| formula | case | functional | remark | result |
|---|---|---|---|---|
| two-atom system of uncharged Ni and Ag in free space | lowest electronic state found, relative to the separate atoms | scalar-relativistic Hartree-Fock | not checked against measurements | interaction energy (0.3 Å apart) 8326.6 eV; interaction energy (0.35 Å apart) 5598.6 eV; interaction energy (0.4 Å apart) 3886.1 eV; interaction energy (0.45 Å apart) 2796.4 eV; interaction energy (0.5 Å apart) 2041.7 eV; interaction energy (0.6 Å apart) 1065.0 eV |
| splitting of RuCl₂(CO)₂* into RuCl₂(CO)* and CO* on the (0001) face of ruthenium with preadsorbed chlorine at 5.9 × 10¹⁴ cm⁻² | 1.02 nm² cell | harmonic transition-state theory on optB88-vdW//rev-vdW-DF2 | the same calculation in rev-vdW-DF2 missed its lab check on clean surfaces' barriers; an adsorbed state may be short-lived; the barrier may be too high, as the path starts above the reactants' lowest state; the saddle has no imaginary mode on a rigid slab; the barrier may be too low, as DFT didn't follow the whole path; an earlier saddle may be higher | log10 of the backward rate constant in s⁻¹ (300 °C, per site at unit coverages) -2.2 |